| compound | symmetry | method | electric field gradient (EFG) V_zz at yttrium nuclei [×10²¹ V/m²] | Y-site field-gradient asymmetry parameter | electric field gradient (EFG) V_zz at hafnium nuclei [×10²¹ V/m²] | Hf-site field-gradient asymmetry parameter | absolute value of the nuclear quadrupole coupling constant of hafnium [MHz] | highest pure quadrupole resonance frequency of hafnium [MHz] |
|---|---|---|---|---|---|---|---|---|
| La2YHfAs4 | P2/m | r2SCAN+rVV10 | 0.85 | 0.74 | -3.36 | 0.68 | 274 | 55.9 |